Calculated properties

formula  case  theory  remark  result
H2O on Si(111) terminated by one F atom per surface Si atom  undissociated, 0.87 molecules/nm²  RPA+rSE@PBEsol//r2SCAN+rVV10  not checked against measurements; an idealized termination  adsorption energy, negative when adsorption is favourable -0.26 eV
reaction chain-C6* → CCCCC* + C* on Ru/Si-terminated CsCl-type RuSi(110)  chain-C6: a chain of bare carbon atoms  RPBE//rev-vdW-DF2  the surface itself rearranges; a much lower path may exist  E_TS − E_IS, with the adsorbed reactant as initial state 2.06 eV